DFT results

r2SCAN on HSE06 geometries gives the vacancy-lithium pair ($\mathrm{V_{Si}}$–$\mathrm{Li_{i}}$) in diamond cubic Si (Fd-3m, #227) (charge +1, spin 1, about Cs symmetry, nucleus: Si with 4 Si at 2.36 to 2.38 Å, 6.86 Å from the atom with the most spin) (remark: the isotropic part lacks core polarization) a ²⁹Si Fermi contact term of -11.1 MHz and an A$_{dip}$(²⁹Si) (A∥ = A$_{iso}$ + 2A_dip) of -2.43 MHz.